{"compound": "CuMg₂AlSe₄", "space_group": "I-4, No. 82", "method": "hybrid DFT (HSE06)", "theoretical least direct gap [eV]": 2.70, "theoretical band gap with spin-orbit coupling [eV]": 2.63}
{"compound": "Na₂Zn(PO₄)(OH)", "space_group": "P2₁/c, No. 14", "method": "hybrid DFT (HSE06)", "theoretical least direct gap [eV]": 5.64}
{"compound": "Ba₂SrUO₆", "space_group": "R-3, No. 148", "method": "hybrid DFT (HSE06)", "theoretical least direct gap [eV]": 4.21}
{"compound": "Sb6O8Te", "space_group": "R-3", "method": "hybrid DFT (HSE06)", "theoretical least direct gap [eV]": 2.46, "theoretical band gap with spin-orbit coupling [eV]": 2.35, "density [g/cm³]": 5.48, "energy above competing phases [meV/atom]": 98}
{"compound": "Zn₃InGaO₆", "space_group": "R3m, No. 160", "method": "hybrid DFT (HSE06)", "theoretical least direct gap [eV]": 2.80}
{"compound": "ordered GaSe₀.₇₅S₀.₂₅", "space_group": "P6₃mc, No. 186", "method": "hybrid DFT (HSE06)", "theoretical least direct gap [eV]": 1.99, "theoretical band gap with spin-orbit coupling [eV]": 1.95}
{"compound": "InAl2P3", "space_group": "Cc", "method": "hybrid DFT (HSE06)", "theoretical least direct gap [eV]": 2.51, "theoretical band gap with spin-orbit coupling [eV]": 2.29}
{"compound": "Si₃As₄", "space_group": "P-43m, No. 215", "method": "hybrid DFT (HSE06)", "theoretical least direct gap [eV]": 1.03, "theoretical band gap with spin-orbit coupling [eV]": 0.92}